First-principles data

a-Ti0.50Si0.50/Si (contact sample 1, dopant: S_Si, plane 5, site 4, NN: 4 Si) / r2SCAN (our DFT code, unrelaxed) / ΔE_seg (bulk reference): -0.112 eV / change in n-type Schottky barrier height: -0.294 eV
substitutional Se on Si site 11 (7 Ti and 2 Si neighbors) in the film of the amorphous Ti0.50Si0.50/Si contact (sample 28) / PET-MAD (a learned potential, unrelaxed) / ΔE_seg (bulk reference): -0.708 eV
substitutional Se on Si site 1 (2 Ge and 2 Si neighbours) in plane 2 of the a-Ti0.50(Si,Ge)0.50/Si0.5Ge0.5 contact (wide sample 4) / r2SCAN (VASP, relaxed) / ΔE_seg (bulk reference): -1.27 eV / change in n-type Schottky barrier height: -0.0334 eV / change in volume relative to the undoped structure: 8.68 Å3